1. GaN(0001) with 75% of the surface Ga atoms terminated by NH2 and 25% by NH3, etch step *Ga + *NH2 + HCl(g) + H2O(g) → *Ga-Cl + H2O(g) + NH3(g) (HCl turning NH2 into NH3, with H2O as the proton's relay), surface unit cell of 1.05 nm²: HSE06-D3(BJ)//r2SCAN+rVV10 (remark: not checked against measurements; the polar slab has an unscreened field; the saddle may be that of another motion) E_TS − E_intermediate 1.19 eV, transition state energy with respect to the separated reactants -0.31 eV, activation energy of the reverse reaction, measured from the adsorbed products 1.54 eV
2. amorphous SiO2 with 4.1 OH per nm², reaction O-H* + SiI4 → O-SiI3* + HI (first ligand exchange), 1.45 nm² cell: HSE06-D3(BJ)//r2SCAN+rVV10 (remark: r2SCAN+rVV10 missed its lab check on barriers; one patch of a glass that a learned potential made) intrinsic activation energy (adsorbed state to transition state) 1.42 eV, TS energy relative to isolated reactants 0.27 eV, reverse barrier height measured from the adsorbed product state 1.22 eV, overall barrier height including desorption, max(E_j − E_i) over all states i and later states j 1.42 eV
3. anatase TiO2 (101) surface without adsorbates, etch step F2(g) → F (on 1 O) + F (on 1 Ti) (F2 breaking its F-F bond), 1.16 nm² supercell: rev-vdW-DF2//r2SCAN+rVV10 (remark: not checked against measurements) barrier height ΔE‡ above the adsorbed pre-reaction complex 0.00 eV, TS energy relative to isolated reactants -0.22 eV, reverse activation barrier 1.75 eV, ΔE‡_overall (maximum of E_j − E_i with state j after state i) 0.00 eV
4. (0001) surface of β-Si3N4 covered by 6.0 NH2 and 6.0 NH per nm², reaction N-WCl4* + NH3 + NH3 → N-WCl3(NH2)* + NH3·HCl (co-reactant's ligand exchange; following N-H* + WCl5 → N-WCl4* + HCl; the grafted W is bonded to one N of the surface; one surface proton has also moved), surface cell area 1.50 nm²: RPBE//r2SCAN+rVV10 (remark: r2SCAN+rVV10 missed its lab check on barriers) ΔE‡ (from the adsorbed state) 1.04 eV, E_TS relative to separated reactants 0.47 eV, reverse barrier from an intermediate 0.59 eV
5. clean silicon (001) surface with a 2×1 reconstruction, reaction Si(SiH3)4(g) → Si(SiH3)3* + SiH3* (dissociative adsorption; the two halves go to facing atoms of two dimer rows) at whichever two nearby dimer atoms give the lowest path (bare Si and bare Si), surface cell area 2.36 nm²: HSE06-D3(BJ)//r2SCAN+rVV10 (remark: r2SCAN+rVV10 missed its lab check on barriers; a barrierless path may exist; a lower path may exist; a spin crossing wasn't calculated; other bonds change too; the saddle covers only part of the step; the saddle may be that of another motion) ΔE‡ (from the adsorbed state) 0.08 eV, E_TS relative to separated reactants -1.11 eV, barrier for the reverse reaction 3.58 eV, overall barrier height, largest energy difference between any state and a later, higher one 0.08 eV
6. Ta(110) with 3.3 F per nm² on its terrace, etch step *TaF + *F → TaF2(g) (the Ta is an adatom, and takes F from the terrace), 1.23 nm² cell: rev-vdW-DF2//r2SCAN+rVV10 (remark: not checked against measurements; a higher saddle may lie on the way; its electronic state is in doubt) energy barrier 0.53 eV, activation energy of the reverse reaction, measured from the adsorbed products 0.46 eV
7. LaF3(0001), ligand transfer F* + SiBr(CH3)3 → Br* + SiF(CH3)3, which hands Br to a top La atom (originally bonded to 9 F), 1.33 nm² cell: rev-vdW-DF2//r2SCAN+rVV10 (remark: r2SCAN+rVV10 missed its lab check on barriers) barrier height measured from the adsorbed state 0.77 eV, transition state energy with respect to the separated reactants 0.27 eV, activation energy of the reverse reaction, measured from the adsorbed products 0.40 eV
8. hydrogen-passivated Si0.5Ge0.5(100)-2×1 surface with a single H bonded to every dimer atom, etch step (*Si)Si(OH)3 + H2O(g) → *SiH + Si(OH)4(g) (H2O breaking the last Si-Si back bond; once the site has reacted with 2 H2O), Si center with initial d(Si–O) = 1.63, 1.64, 1.64 Å and d(Si–Si) = 2.35 Å, breaking the 2.35 Å bond, cell area 1.22 nm²: HSE06-D3(BJ)//r2SCAN+rVV10 with a ωB97M-V cluster correction (remark: r2SCAN+rVV10 missed its lab check on barriers; one random arrangement of the alloy) barrier height ΔE‡ above the adsorbed pre-reaction complex 1.29 eV, TS energy relative to isolated reactants 0.89 eV
9. InF3 (01-12) surface, ligand transfer F* + HCOOH → HCOO* + HF, which hands HCOO to a top In atom (originally bonded to 6 F), surface unit cell of 1.17 nm²: rev-vdW-DF2//r2SCAN+rVV10 (remark: r2SCAN+rVV10 missed its lab check on barriers; a lower path may exist; the barrier may be largely the molecule's release from another site) barrier height measured from the adsorbed state 0.99 eV, transition state energy with respect to the separated reactants -0.08 eV, activation energy of the reverse reaction, measured from the adsorbed products 0.21 eV
10. bare diamond(100), with symmetric dimers (2×1), etch step XeF2(g) → F (on 1 C) + XeF (on 1 C) (XeF2 breaking its Xe-F bond), 1.01 nm² cell: HSE06-D3(BJ)//r2SCAN+rVV10 (remark: not checked against measurements; r2SCAN+rVV10's magnetism here may be an artefact) barrier height ΔE‡ above the adsorbed pre-reaction complex 0.27 eV, TS energy relative to isolated reactants -0.05 eV, reverse activation barrier 2.76 eV, ΔE‡_overall (maximum of E_j − E_i with state j after state i) 0.27 eV
11. Ge(100)-(2×1)-H with singly H-terminated dimer atoms, reaction Ge-H* + Hf(NEtMe)4 → Ge-NEtMe* + HfH(NEtMe)3 (ligand's swap with surface hydrogen), surface cell area 1.28 nm²: r2SCAN+rVV10 (remark: not checked against measurements; crowded by its periodic images) ΔE‡ (from the adsorbed state) 0.98 eV, E_TS relative to separated reactants 0.12 eV, reverse reaction barrier relative to the adsorbed product state 0.27 eV
12. hydroxylated α-Al2O3(0001), with 15.3 bridging OH per nm², reaction O-H* + SiHMe(OEt)2 → O-SiHMe(OEt)* + EtOH (first ligand exchange), 1.37 nm² cell: RPBE//r2SCAN+rVV10 (remark: r2SCAN+rVV10 missed its lab check on barriers; a higher saddle may lie on the way) intrinsic activation energy (adsorbed state to transition state) 1.43 eV, TS energy relative to isolated reactants 1.82 eV, reverse barrier height measured from the adsorbed product state 1.31 eV, overall barrier height including desorption, max(E_j − E_i) over all states i and later states j 1.82 eV
13. bare InP(110) surface, reaction NH3 → NH2* + H* (dissociative adsorption), surface cell area 1.47 nm²: RPBE//r2SCAN+rVV10 (remark: r2SCAN+rVV10 missed its lab check on barriers) ΔE‡ (from the adsorbed state) 1.94 eV, E_TS relative to separated reactants 1.23 eV, barrier for the reverse reaction 0.24 eV
14. clean platinum (111) surface, reaction N2H4 → NHNH2* + H* (dissociative adsorption), surface cell area 1.07 nm²: rev-vdW-DF2//r2SCAN+rVV10 (remark: r2SCAN+rVV10 missed its lab check on barriers; its electronic state is in doubt) ΔE‡ (from the adsorbed state) 0.86 eV, E_TS relative to separated reactants -0.63 eV, barrier for the reverse reaction 0.48 eV
15. a-La2Si2O7, reaction Si-O + NH3 → Si-NH2 + H-O of one molecule with one Si-O bond, at one typical 1.61 Å bond of the attacked SiO4 unit, leaving O shared by 1 Si and 2 La, its other bonds at 95° and 139° to this one: PBE0-D3(BJ) on r2SCAN+rVV10 geometries (remark: barely checked against measurements; a learned potential made the glass; other bonds change too; probably about 0.2 eV too low, to judge by coupled cluster on molecules; the search is unsure in glasses with a metal; includes the molecule's move from another atom, where it may react more easily; the attacked bond doesn't fully break) reaction barrier measured from the molecule's most stable state beside the bond 2.16 eV
16. Cl/Ge(001)-(2×1), reaction AsH3(g) + Cl* → AsH2* + HCl(g) (exchange with a surface group; the two bonds swap partners) at a surface Sn atom next to Ge, surface cell area 2.56 nm²: rev-vdW-DF2//r2SCAN+rVV10 (remark: not checked against measurements) ΔE‡ (from the adsorbed state) 0.72 eV, E_TS relative to separated reactants 0.56 eV, reverse reaction barrier relative to the adsorbed product state 0.73 eV, energetic span δE, max(E_j − E_i) with state j after state i, desorption included 0.72 eV
17. fluorinated wurtzite ZnO(10-10), with 11.9 F per nm², ligand transfer F* + SiHCl3 → Cl* + SiHFCl2, which hands Cl to a top Zn atom (originally bonded to 4 F and 1 O), 1.34 nm² cell: RPBE//r2SCAN+rVV10 (remark: r2SCAN+rVV10 missed its lab check on barriers; a higher saddle may lie on the way; the saddle covers only a later part of the step; the surface is metastable, as it has a lower form) barrier height measured from the adsorbed state 1.53 eV, transition state energy with respect to the separated reactants 1.91 eV
18. fluorinated monoclinic ZrO2(001), with 7.5 bridging F per nm², etch step *ZrF2 + *O + HF(g) + HF(g) → *ZrF2-F + *O-H + HF(g) (HF splitting its H-F bond over ZrF2 and O, with a second HF as the proton's relay), 1.07 nm² supercell: r2SCAN+rVV10 (remark: not checked against measurements; no saddle was found; the barrier from the intact adsorbed state is unknown) activation energy E_a referenced to the path's starting point 0.00 eV, maximum energy increase from any state to any later state along the reaction path, counting desorption 0.62 eV
19. clean β2(2×4)-reconstructed InAs(001), reaction AsH3(g) → AsH2* + H* (dissociative adsorption; AsH2 goes to the In atom and H to the As atom) at a threefold atom at the trench's edge and the dimer atom that it bears (bare In and bare As), surface cell area 2.96 nm²: rev-vdW-DF2//r2SCAN+rVV10 (remark: r2SCAN+rVV10 missed its lab check on barriers) ΔE‡ (from the adsorbed state) 0.99 eV, E_TS relative to separated reactants 0.55 eV, barrier for the reverse reaction 1.21 eV
20. clean nickel (111) surface, reaction H2 → H* + H* (dissociative adsorption), surface cell area 0.83 nm²: r2SCAN+rVV10 (remark: this method missed its lab check on barriers) ΔE‡ (from the adsorbed state) 0.06 eV, E_TS relative to separated reactants -0.28 eV, barrier for the reverse reaction 0.92 eV, overall barrier height, largest energy difference between any state and a later, higher one 0.06 eV
21. m-HfO2(-111) (clean), reaction ZrCp(NMe2)3 → Zr(C5H5)(NMe2)2* + NMe2* (dissociative adsorption), surface cell area 1.31 nm²: rev-vdW-DF2//r2SCAN+rVV10 (remark: r2SCAN+rVV10 missed its lab check on barriers; a more strongly bound state lies off this path) ΔE‡ (from the adsorbed state) 0.69 eV, overall barrier height, largest energy difference between any state and a later, higher one 0.69 eV
22. hydroxylated bixbyite In2O3(111), with 3.4 bridging OH per nm², reaction O-H* + SiH2Cl2 → O-SiH2Cl* + HCl (first ligand exchange), 1.78 nm² cell: HSE06-D3(BJ)//r2SCAN+rVV10 (remark: r2SCAN+rVV10 missed its lab check on barriers; a higher saddle may lie on the way; the saddle covers only part of the step) intrinsic activation energy (adsorbed state to transition state) 0.96 eV, TS energy relative to isolated reactants -0.88 eV
23. bare Au(111), etch step Cl2(g) → Cl (on 2 Au) + Cl (on 3 Au) (Cl2 breaking its Cl-Cl bond), 1.16 nm² cell: rev-vdW-DF2//r2SCAN+rVV10 (remark: not checked against measurements; a structure isn't fully relaxed) energy barrier from the start of the reaction path 0.03 eV, transition state energy with respect to the separated reactants -0.46 eV, reverse activation barrier, E_a,rev 1.67 eV, maximum energy climb along the reaction path, from any state to a later one 0.03 eV
24. otherwise H-passivated 3C-SiC(001)-2×1, reaction H(g) + Cl* → HCl(g) (abstraction by a radical) at a surface Si atom, H bonded to a neighbouring Si, A = 1.52 nm² per cell: ωB97M-V//r2SCAN+rVV10 (remark: r2SCAN+rVV10 missed its lab check on barriers) ΔE‡ (from the adsorbed state) 0.70 eV, E_TS relative to separated reactants 0.72 eV, reverse reaction barrier relative to the adsorbed product state 0.77 eV, energetic span δE, max(E_j − E_i) with state j after state i, desorption included 0.72 eV